{"compound": "tetragonal AuCd₂GaS₄", "space_group": "No. 121", "method": "HSE06", "density [g/cm³]": 5.506, "mean distance to the nearest neighbour [Å]": 2.386, "lattice constant a [Å]": 5.775, "lattice constant c [Å]": 11.21, "mean distance from the Au site to its 4 nearest neighbours [Å]": 2.544}